Simulation summary

[LDA] orthorhombic antipolar HfO2 (space group No. 61, Pbca) containing scandium on 9.38% and vanadium on 9.38% of its cation sites, no applied stress, one SQS realization with cell contents Hf26Sc3V3O64 (remark: not checked against measurements): shortest edge of the pseudocubic cell = 4.906 Å, middle edge of the pseudocubic cell = 4.971 Å, longest edge of the pseudocubic cell = 5.140 Å
[LDA] polar orthorhombic (Pca21) ZrO2 with La on 6.25% of the cation sites and compensating vacancies on 1.56% of the O sites, clamped to the polar phase's (001) plane at -2% biaxial strain, in its own lowest orientation, one quasi-random Zr30La2O63 cell (remark: not checked against measurements): shortest edge of the pseudocubic cell = 4.941 Å, middle edge of the pseudocubic cell = 5.134 Å, longest edge of the pseudocubic cell = 5.263 Å
[r²SCAN] Hf0.75Zr0.25O2:Ca (6.25 cat%) in the monoclinic P21/c phase with compensating V_O on 3.12% of sites, no applied stress, one SQS realization with cell contents Hf23Zr7Ca2O62 (remark: not checked against measurements): shortest edge of the pseudocubic cell = 5.138 Å, middle edge of the pseudocubic cell = 5.209 Å, longest edge of the pseudocubic cell = 5.314 Å
[r2SCAN+rVV10] polar orthorhombic (Pca21) ZrO2 with Sc on 12.5% of the cation sites and compensating vacancies on 3.12% of the O sites, clamped to the polar phase's (001) plane at 0% biaxial strain, in its own lowest orientation, one quasi-random Zr28Sc4O62 cell (remark: not checked against measurements): shortest edge of the pseudocubic cell = 5.064 Å, middle edge of the pseudocubic cell = 5.103 Å, longest edge of the pseudocubic cell = 5.232 Å